Calculated properties

HISS run on dicobalt boride (Co₂B) in I4/mcm, (100)-oriented surface, 7.4 Å film finished: magnetic moment = 1.00 μB/atom
DFT-r2SCAN run on Fe₆N₂NiPt in Fm3̄m finished: magnetic moment = 1.76 μB/atom
DFT-r2SCAN run on Au₃Mn in P6₃/mmc, (0001)-oriented surface, 11.7 Å film (remark: not the ground state) finished: magnetic moment = 1.17 μB/atom
DFT-HSE06 run on CoNi₃Pt₂ in P3m1, (112̄0)-oriented surface, 6.6 Å film finished: magnetic moment = 0.97 μB/atom
PBEsol+SOC run on manganese(II) nitride (Mn₃N₂) in R3̄c finished: magnetic moment = 1.15 μB/atom
DFT-PBEsol run on CoCu₂Ni in R3̄m finished: magnetic moment = 0.45 μB/atom
r2SCAN+rVV10 run on MnRuScSi₂ in I4̄m2 finished: magnetic moment = 0.57 μB/atom
DFT-HSE06 run on NbO₄Ru in I4₁md, (110)-oriented surface, 7.2 Å film finished: magnetic moment = 0.17 μB/atom